First-principles data

With RPBE//rev-vdW-DF2, we obtain for the elementary step SiH₂I₂* → SiHI₂* + H* on the Si termination of Mo₃Si(110) at 8.9 nm⁻² Cl precoverage (slab cell with a surface area of 1.35 nm²) (remark: the surface itself rearranges; the barrier may be too high, as the path starts above the reactants' lowest state; the layer rearranges into a higher form than its reference, and a lower one may exist) a reverse activation barrier from the separately adsorbed products of 2.55 eV.
With DD-PBE0 on HSE06 geometries, we obtain for a Mg_Ga-N_O pair in β-Ga₂O₃ (No. 12) (q = +3, S = 1/2, O site (3 Ga neighbors, d_avg = 1.91 Å) and Ga site (6 O neighbors, d_avg = 2.00 Å), point group ~C1) a net spin on all the Ga atoms of 0.03 electrons, a net spin on all the Mg atoms of 0.01 electrons, a net spin on all the N atoms of 0.64 electrons and a net spin on all the O atoms of 0.33 electrons.
With r2SCAN on HSE06 geometries, we obtain for Si on Hf's site next to Ta on Hf's site in HfO2 (Pca21) (charge -2, spin 1/2, about C1 symmetry, nucleus: O with 1 Ta at 1.99 Å and 2 Hf at 2.05 to 2.15 Å, 1.99 Å from the atom with the most spin) (remark: the electron may be partly the host's own; in a test radical the isotropic part was over 25% off the all-electron value) an isotropic ¹⁷O hyperfine coupling a of 0.77 MHz and an axial ¹⁷O hyperfine coupling b (A∥ = a + 2b) of -2.61 MHz.
With r2SCAN+rVV10, we obtain for wurtzite ZnO alloyed with Ca at 25% of the cation sites ((0001)-oriented film at -1% epitaxial strain, biaxial, one Zn₃₆Ca₁₂O₄₈ special quasirandom structure, uniform switching through the hexagonal layered (h-BN-type) phase) (remark: this method missed its lab check; real films switch at far lower fields) an intrinsic coercive field from the path's steepest slope (forward) of 43.5 MV/cm and an intrinsic coercive field from the path's steepest slope (backward) of 40.8 MV/cm.
With HSE06 on r2SCAN geometries, we obtain for an O atom (bonded to 3 In and 1 Ga at 1.99 to 2.18 Å) in a-InGaZnO (In:Ga:Zn = 2:3:1) (pristine, quenched model 5) (remark: such values missed their lab check; a learned potential made the glass) a quadrupole coupling C_Q of ¹⁷O of 0.97 MHz.
Calculations on an O atom (bonded to 4 In at 2.12 to 2.29 Å) in amorphous In₂O₃ (pristine, quenched model 6) with r2SCAN meta-GGA (remark: such values missed their lab check; a learned potential made the glass; the sign means little, as η is near 1) yield a quadrupole coupling C_Q of ¹⁷O of 1.82 MHz and a field-gradient asymmetry η of 0.92.
With PBE0-D3(BJ)/SMD//B3LYP-D4, we obtain for Si–N bond cleavage in the silicon oxynitride cluster model Si(OSiH₃)₂(NH₂)-NHSiH₃ by H₂PO₄⁻ in aqueous solution (plus 3 explicit H2O, etchant conc. 1 M, proceeding associatively) (remark: this method missed its lab check; probably overstates the barrier, as another protonated group would leave first; ωB97M-V's Si-N barriers are far below those from measured etch rates) a Gibbs energy barrier at 25 °C (largest rise from the reactants or any minimum reached first) of 43.8 kJ/mol and a log10 of the Eyring rate per bond in s⁻¹ (25 °C, 1 mol/L of etchant) of 5.1.
With HSE06 hybrid DFT, we obtain for Ti_Hf in zircon-type HfSiO₄ (charge -1, spin 1/2, about D2d symmetry, nucleus: Si with 4 O at 1.61 to 1.63 Å, 3.6 Å from the atom with the most spin, mean of 4 alike) (remark: the isotropic part lacks core polarization) an isotropic ²⁹Si hyperfine coupling a of 0.89 MHz and an axial ²⁹Si hyperfine coupling b (A∥ = a + 2b) of 0.26 MHz.
Calculations on the reaction 6 [AlH(CH3)2]2(g) + 1/2 [ScBr3]2(g) → Al3Sc(s) + 6 Al(CH3)3(g) + 3 Al(CH3)2Br(g) + 6 H2(g) with ωB97M-V with measured sublimation enthalpies and rev-vdW-DF2's formation energy of the solid (remark: this method missed its lab check) yield a reaction enthalpy at 298 K of 3.29 eV.
With G0W0@ωB97X-D3(BJ)//ωB97X-D3(BJ), we obtain for gaseous Hf(SH)4 (name: tetrakis(sulfanyl)hafnium) (remark: not checked against measurements) a binding energy of occupied level 7 (counted from the highest, with levels of like energy grouped) of 22.1 eV and a binding energy of occupied level 8 (counted from the highest, with levels of like energy grouped) of 22.4 eV.
With transition-state theory on r2SCAN+rVV10, we obtain for one HF molecule in a-GeS₂ (bottleneck of one cell, d(center–nearest atom) = 3.3 Å in the unperturbed host, guest–host d_min = 2.70 Å for H···S) (remark: not checked against measurements; a learned potential made the glass; may hold only below about 10^4 Pa; uncertain by an order of magnitude or more; a real film may be far more permeable) a log10 of the permeability in mol/(m s Pa) (that cell's, dilute gas, 25 °C) of -8.4.
With r2SCAN+rVV10, we obtain for wurtzite ZnO alloyed with Be at 25% of the cation sites ((0001) layer, +1% biaxial strain, one quasi-random Zn₃₆Be₁₂O₄₈ structure, lowest polarization-inversion path found with no constraint on the path, 48 formula units) (remark: not checked against measurements) a switching barrier of 57.5 meV per formula unit.